## HfTiIr2Cu2Ga2 (P-4m2)
r²SCAN results
lattice constant a: 4.307 Å
lattice constant c: 6.306 Å
density: 12.45 g/cm³
mean distance to the nearest neighbour: 2.634 Å

## MgZn2S3 (P3m1), under an applied pressure of 2 GPa
r²SCAN results
lattice constant a: 3.834 Å
lattice constant c: 9.423 Å
density: 3.478 g/cm³
mean distance to the nearest neighbour: 2.329 Å
shortest distance from Mg to its first shell of neighbours: 2.379 Å
longest distance from Mg to its first shell of neighbours: 2.424 Å

## In3AlPAs3 (R3m), -3% uniaxial strain along [1-100]
HSE06 results
lattice constant a: 4.123 Å
lattice constant c: 41.47 Å
density: 5.016 g/cm³
mean distance to the nearest neighbour: 2.525 Å
shortest distance from In to its first shell of neighbours: 2.542 Å
longest distance from In to its first shell of neighbours: 2.647 Å

## Ga2AlP3 (I-4m2), +1% biaxial strain in the (001) plane
r²SCAN results
lattice constant a: 3.900 Å
lattice constant c: 16.20 Å
density: 3.495 g/cm³
mean distance to the nearest neighbour: 2.370 Å
shortest distance from Al to its first shell of neighbours: 2.371 Å
longest distance from Al to its first shell of neighbours: 2.371 Å

## GaAl6BN8 (P-4m2), +2% (001) biaxial strain
r²SCAN results
lattice constant a: 6.209 Å
lattice constant c: 4.188 Å
density: 3.646 g/cm³
mean distance to the nearest neighbour: 1.814 Å
shortest distance from Ga to its first shell of neighbours: 1.961 Å
longest distance from Ga to its first shell of neighbours: 1.961 Å

## NaLuO2 (P63/mmc), under an applied pressure of 6 GPa
r²SCAN results
lattice constant a: 3.259 Å
lattice constant c: 10.88 Å
density: 7.631 g/cm³
mean distance to the nearest neighbour: 2.269 Å
shortest distance from Lu to its first shell of neighbours: 2.212 Å
longest distance from Lu to its first shell of neighbours: 2.212 Å

## TaVSi2P2 (P4mm)
r²SCAN results
lattice constant a: 3.366 Å
lattice constant c: 7.498 Å
density: 6.841 g/cm³
mean distance to the nearest neighbour: 2.486 Å
mean distance from P to its 4 nearest neighbours: 2.561 Å

## InSnSb (P3m1), uniaxial [0001] strain of -1.5%
r²SCAN results
lattice constant a: 4.357 Å
lattice constant c: 5.362 Å
density: 6.692 g/cm³
mean distance to the nearest neighbour: 3.022 Å
shortest distance from Sn to its first shell of neighbours: 2.983 Å
longest distance from Sn to its first shell of neighbours: 3.180 Å